Calculations on tetragonal Pt8 Sb1 in I4/mmm with r²SCAN yield an incompressibility of 244 GPa.
Calculations on tetragonal Cu2 Se4 W1 in I$\bar{4}$2m with r2SCAN+rVV10 yield an incompressibility of 29 GPa.
Calculations on beta-InGaO$_{3}$ with r²SCAN yield an incompressibility of 153 GPa.
With r2SCAN+rVV10, we obtain for trigonal Ni2 Se3 Sn1 in P$\bar{3}$m1 an incompressibility of 67 GPa.
With r²SCAN, we obtain for hexagonal C2 Ga1 V3 in P6$_{3}$/mmc an incompressibility of 216 GPa.
With r²SCAN, we obtain for tetragonal Er1 Ge2 Ni2 in I4/mmm an incompressibility of 134 GPa.
Calculations on tetragonal ordered Sc$_{3.5}$In$_{1.5}$N in I4/mmm with r²SCAN yield an incompressibility of 92 GPa.
With r²SCAN, we obtain for hexagonal Dy1 In4 Pt4 in P6$_{3}$/mmc an incompressibility of 133 GPa.